Simulation summary

harmonic transition-state theory on RPBE//rev-vdW-DF2 gives Al(iPr-amd)(C2H5)2* → Al(C2H5)2* + iPr-amd* on NiAl(100) (Al-terminated) (iPr-amd: N,N'-diisopropylacetamidinate) a log10 of the reverse rate constant in s⁻¹ at 300 °C, per site at unit coverages of -4.9 and a log10 of the reactive sticking coefficient at 300 °C of -16.4.

harmonic transition-state theory on r²SCAN+rVV10//rev-vdW-DF2 predicts that the reaction AlCpI2* → AlCpI* + I* on Al-terminated Ni2Al3(10-11) (remark: the same calculation in rev-vdW-DF2 missed its lab check on barriers) has a log10 of the reverse rate constant in s⁻¹ at 300 °C, per site at unit coverages of 7.9 and a log10 of the reactive sticking coefficient at 300 °C of 0.0.

harmonic transition-state theory on r²SCAN+rVV10//rev-vdW-DF2 predicts that the reaction Ir(C2H4)2(Cp)* → Ir(cyclo[CCHCHCHCH])(C2H4)2* + H* on Ir(100) (remark: the same calculation in rev-vdW-DF2 missed its lab check on barriers; an adsorbate's ring lies on the surface, and has nearly left its metal) has a log10 of the reverse rate constant in s⁻¹ at 300 °C, per site at unit coverages of -24.7.

harmonic transition-state theory on r²SCAN+rVV10//rev-vdW-DF2 gives Si3H8* dissociation to SiH3SiH2SiH2* and H* on the Co/Si-terminated CoSi(100) surface at a preadsorbed Cl coverage of 8.5 nm⁻² (A = 1.17 nm²) (remark: the same calculation in rev-vdW-DF2 missed its lab check on clean surfaces' barriers; the surface itself rearranges; the layer rearranges into a higher form than its reference, and a lower one may exist; the slab's lower magnetic state isn't used) a log10 of the reverse rate constant in s⁻¹ at 300 °C, per site at unit coverages of 10.9 and a log10 of the reactive sticking probability at 300 °C, assuming no blocking by the layer of -9.2.

harmonic transition-state theory on r²SCAN+rVV10//rev-vdW-DF2 gives Co(CH2CHCH2)(CO)3* → Co(CH2CHCH2)(CO)2* + CO* on Co/Si-terminated CoSi2(110) (remark: the same calculation in rev-vdW-DF2 missed its lab check on barriers; DFT didn't follow the whole path) a log10 of the reverse rate constant in s⁻¹ at 300 °C, per site at unit coverages of -13.6 and a log10 of the reactive sticking coefficient at 300 °C of -1.2.

harmonic transition-state theory on RPBE//rev-vdW-DF2 predicts that the elementary step SiH3CH3* → SiH2CH3* + H* on the Rh-precovered (20.2 per nm²) Si-terminated RhSi(011) surface of MnP type, axes b < a < c (A = 1.58 nm²) (remark: the saddle has no imaginary mode on a rigid slab; the saddle is mainly another motion than the bond's breaking; further bonds break past the saddle) has a log10 of the reverse rate constant in s⁻¹ at 300 °C, per site at unit coverages of -4.9 and a log10 of the reactive sticking coefficient at 300 °C of 0.0.

harmonic transition-state theory on rev-vdW-DF2 gives the reaction CH3CH2OH* → CH3CHOH* + H* on Ru(0001) precovered with 9.8 CO per nm² (1.02 nm² cell) (remark: this method missed its lab check on clean surfaces' barriers; includes a transfer of charge that depends on the cell, and is probably overstated; the barrier may be too high, as the path starts above the reactants' lowest state) a log10 of the reverse rate constant in s⁻¹ at 300 °C, per site at unit coverages of 1.9.

harmonic transition-state theory on RPBE//rev-vdW-DF2 gives the reaction NiCp2* + O* → Ni(cyclo[CCHCHCHCH])(Cp)* + OH* on Ni(111) (remark: an adsorbate's ring lies on the surface, and has nearly left its metal) a log10 of the reverse rate constant in s⁻¹ at 300 °C, per site at unit coverages of -5.6.

harmonic transition-state theory on RPBE//rev-vdW-DF2 predicts that the reaction Rh(acac)(CO)2* + H* → Rh(CO)2* + Hacac* on Rh(111) (Hacac: acetylacetone (enol), acac: acetylacetonate) (remark: a ligand is bound by another atom than usual; the saddle is only one stage's, and another may be higher; DFT didn't follow the whole path) has a log10 of the reverse rate constant in s⁻¹ at 300 °C, per site at unit coverages of 8.4.

harmonic transition-state theory on rev-vdW-DF2 predicts that SiIN(CH3)2* → SiN(CH3)2* + I* on the Mo/Si-terminated (110) surface of tetragonal MoSi2 (remark: this method missed its lab check on barriers; the saddle has no imaginary mode on a rigid slab) has a log10 of the reverse rate constant in s⁻¹ at 300 °C, per site at unit coverages of 12.4.

harmonic transition-state theory on RPBE//rev-vdW-DF2 gives the reaction HfCp2Cl2* → Hf(cyclo[CCHCHCHCH])CpCl2* + H* on Si-terminated HfSi(210) (axes b < c < a) (remark: an adsorbate's ring lies on the surface, and has nearly left its metal) a log10 of the reverse rate constant in s⁻¹ at 300 °C, per site at unit coverages of 7.0.

harmonic transition-state theory on RPBE//rev-vdW-DF2 gives Cl transfer from adsorbed SiCl3I to the Si/Ti-terminated C54-TiSi2(131) surface (unit cell with a < b < c) to give SiCl2I* and Cl* (remark: it probably has a faster way to split; further bonds break past the saddle) a log10 of the reverse rate constant in s⁻¹ at 300 °C, per site at unit coverages of -2.6 and a log10 of the reactive sticking coefficient at 300 °C of 0.0.

harmonic transition-state theory on rev-vdW-DF2 gives the reaction Al(CH3)3I* + MoO2I* → Al(CH3)2I* + MoO2(CH3)I* on Mo(111) (remark: this method missed its lab check on barriers; the path may rise further; only an estimate, as no saddle converged) a log10 of the reverse rate constant in s⁻¹ at 300 °C, per site at unit coverages of -8.2.

harmonic transition-state theory on RPBE//rev-vdW-DF2 predicts that the reaction Hf(cyclo[CCHCHCHCH])(N(CH3)2)3* → Hf(N(CH3)2)3* + cyclo[CCHCHCHCH]* on Hf/N-terminated HfN(100) (remark: no saddle was found on the path) has a log10 of the reverse rate constant in s⁻¹ at 300 °C, per site at unit coverages of 10.2.

harmonic transition-state theory on rev-vdW-DF2 predicts that the reaction TaCp2N* → TaCp2* + N* on N-terminated ε-TaN(10-11) (remark: this method missed its lab check on barriers; the saddle has no imaginary mode on a rigid slab; the barrier may be far too high, as the path may not begin at the reactant's lowest pose) has a log10 of the reverse rate constant in s⁻¹ at 300 °C, per site at unit coverages of 0.6.

harmonic transition-state theory on r²SCAN+rVV10//rev-vdW-DF2 predicts that the step Si3H8* → SiH3SiH2SiH2* + H* on O-precovered CsCl-type RuSi(110) (Ru/Si termination, 12.3 O nm⁻²) (A = 0.97 nm²) (remark: the same calculation in rev-vdW-DF2 missed its lab check on clean surfaces' barriers; the surface itself rearranges; an adsorbed state may be short-lived; the layer rearranges into a lower form than its reference; the layer has a lower arrangement that the search missed; counts from the reactant's rearranged layer; the search may have missed a lower arrangement of the layer; may include a further rebuilding of the surface) has a log10 of the reverse rate constant in s⁻¹ at 300 °C, per site at unit coverages of 6.6.

harmonic transition-state theory on RPBE//rev-vdW-DF2 gives I2* → 2 I* on Si/Ti-terminated Ti5Si3(0001) (remark: the program warned about an electronic state; no saddle was found on the path; a reactant or product has no intact minimum) a log10 of the reverse rate constant in s⁻¹ at 300 °C, per site at unit coverages of -11.5.

harmonic transition-state theory on RPBE//rev-vdW-DF2 predicts that the reaction SiH3CH3* → CH3* + SiH3* on Si-terminated PtSi(011) (axes b < a < c) precovered with 15.8 Si per nm² (A = 1.58 nm²) (remark: the surface itself rearranges; the layer rearranges into a lower form than its reference; the search may have missed a lower arrangement of the layer) has a log10 of the reverse rate constant in s⁻¹ at 300 °C, per site at unit coverages of -14.4.

harmonic transition-state theory on rev-vdW-DF2 gives Al(CH3CH(CH2)CH3)2* + RuF5* → Al(CH3CH(CH2)CH3)2F* + RuF4* on the Al-terminated RuAl(100) surface (remark: this method missed its lab check on barriers; only an estimate, as no saddle converged) a log10 of the reverse rate constant in s⁻¹ at 300 °C, per site at unit coverages of -11.1.

harmonic transition-state theory on RPBE//rev-vdW-DF2 gives the reaction NiCp(NO)* → Ni(cyclo[CCHCHCHCH])(NO)* + H* on Ni/Si-terminated NiSi(010) (axes b < a < c) (remark: an adsorbate's ring lies on the surface, and has nearly left its metal) a log10 of the reverse rate constant in s⁻¹ at 300 °C, per site at unit coverages of 2.3.

harmonic transition-state theory on optB88-vdW//rev-vdW-DF2 predicts that the MoCl5 + SiH3 → MoCl4 + SiH3Cl reaction with all species adsorbed on Si-terminated Mo5Si3(110) (remark: the same calculation in rev-vdW-DF2 missed its lab check on barriers; a bond is so stretched that an adsorbate may be little more than its pieces; a much lower path may exist; only an estimate, as no saddle converged; further bonds break past the saddle) has a log10 of the reverse rate constant in s⁻¹ at 300 °C, per site at unit coverages of -9.9.

harmonic transition-state theory on r²SCAN+rVV10//rev-vdW-DF2 predicts that the reaction Si2H6* → 2 SiH3* on Ni-terminated δ-Ni2Si(100) (axes b < a < c) precovered with 5.7 CO per nm² (A = 1.05 nm²) (remark: the same calculation in rev-vdW-DF2 missed its lab check on clean surfaces' barriers; the layer rearranges into a higher form than its reference, and a lower one may exist) has a log10 of the reverse rate constant in s⁻¹ at 300 °C, per site at unit coverages of 1.4 and a log10 of the reactive sticking probability at 300 °C, assuming no blocking by the layer of 0.0.